Computed values

formula	space group	case	method	result	measured
FeB-type titanium monosilicide	-	+1.6% uniaxial strain along [010]	AM05	density of states within about 0.2 eV of the Fermi level 0.291 states/eV per atom; energy relative to the unstrained cell 2.435 meV/atom; uniaxial stress, positive in tension 3.453 GPa	-
ZrMoN2	R-3m	at 5 GPa	r²SCAN	density of states within about 0.2 eV of the Fermi level 0.488 states/eV per atom; mean Fermi velocity 5.015 10⁵ m/s	-
Ta4MoC5	R-3m	-	SCAN	density of states within about 0.2 eV of the Fermi level 0.343 states/eV per atom	-
dhcp palladium	P63/mmc	-	GGA-PBE	density of states within about 0.2 eV of the Fermi level 2.298 states/eV per atom; mean Fermi velocity 2.211 10⁵ m/s; shear modulus (Hill average) 40.64 GPa; Young's modulus (Hill average) 113.0 GPa; elastic constant C11 228.5 GPa; elastic constant C12 158.0 GPa	Pd (Fm-3m): shear modulus = 43 GPa (polycrystal, coarse-grained, fully dense); Pd (fcc, Fm-3m): Young's modulus = 112 GPa (298 K)
GeSi3C3Sn	Pm	-	DFT-LDA	density of states within about 0.2 eV of the Fermi level 0.112 states/eV per atom	-
HfNb2TiC4	C2/m	-	PW91+SOC	density of states within about 0.2 eV of the Fermi level 0.328 states/eV per atom	-
SbNbS4	Cmmm	-	DFT-LDA	density of states within about 0.2 eV of the Fermi level 0.305 states/eV per atom	-
Ti4Ga3Al	Pmmm	-	GGA-PBEsol	density of states within about 0.2 eV of the Fermi level 0.764 states/eV per atom	-
epsilon-Cu3Sn	Pmmn	-1.2% biaxial strain in the (001) plane	DFT-LDA	density of states within about 0.2 eV of the Fermi level 0.253 states/eV per atom; energy relative to the unstrained cell 2.283 meV/atom; mean in-plane stress, positive in tension -2.225 GPa	-
ordered TiSi0.75Ge0.25	Fmmm	+2.4% uniaxial strain along [001]	DFT-LDA	density of states within about 0.2 eV of the Fermi level 0.638 states/eV per atom	-
δ′-dititanium nitride	-	at 7.5 GPa	GGA-PBEsol	density of states within about 0.2 eV of the Fermi level 0.420 states/eV per atom	-
Li2AgPd	Fm-3m	-	DFT-LDA	density of states within about 0.2 eV of the Fermi level 0.224 states/eV per atom; shear modulus (Hill average) 21.22 GPa; Young's modulus (Hill average) 58.45 GPa; elastic constant C11 85.57 GPa; elastic constant C12 76.07 GPa; elastic constant C44 50.26 GPa	-
PdPtGeSi	Pm	-1% biaxial strain in the (001) plane	GGA-PBE	density of states within about 0.2 eV of the Fermi level 0.247 states/eV per atom	-
hexagonal WC	P-6m2	at 10 GPa	DFT-LDA	density of states within about 0.2 eV of the Fermi level 0.147 states/eV per atom	-
Nb3Sb	Pm-3n	-1% biaxial strain in the (111) plane	r²SCAN	density of states within about 0.2 eV of the Fermi level 0.529 states/eV per atom; energy relative to the unstrained cell 3.337 meV/atom; mean in-plane stress, positive in tension -2.971 GPa	-
WReS2Se2	P3m1	-	optB88-vdW	density of states within about 0.2 eV of the Fermi level 0.616 states/eV per atom	-
ScTaC2	P63/mmc	-	PW91	density of states within about 0.2 eV of the Fermi level 0.153 states/eV per atom	-
MnP-type CrP	Pnma	-	r²SCAN	density of states within about 0.2 eV of the Fermi level 0.734 states/eV per atom	-
HNiO2	Cmcm	-	SCAN	density of states within about 0.2 eV of the Fermi level 0.245 states/eV per atom	-
TiHfCN	P4/mmm	-	GGA-PBE	density of states within about 0.2 eV of the Fermi level 0.309 states/eV per atom; mean Fermi velocity 6.454 10⁵ m/s	-
SrAl2Si2	P-3m1	-	GGA-PBEsol	density of states within about 0.2 eV of the Fermi level 0.149 states/eV per atom; Drude plasma energy (in the basal plane) 2.291 eV; resistivity times mean free path, ρλ (mean over directions) 60.61 10⁻¹⁶ Ω m²; resistivity times mean free path, ρλ (in the basal plane) 49.59 10⁻¹⁶ Ω m²	-
Pt3Ni2Ge2Si3	Cmmm	-	GGA-PBE	density of states within about 0.2 eV of the Fermi level 0.410 states/eV per atom	-
RuIrSi4	P4/mmm	on the lattice of RuCoSi4	r²SCAN	density of states within about 0.2 eV of the Fermi level 0.440 states/eV per atom	-
KIn2CSb	P4mm	+3% biaxial strain in the (001) plane	GGA-PBE	density of states within about 0.2 eV of the Fermi level 0.380 states/eV per atom; mean in-plane stress, positive in tension 2.114 GPa	-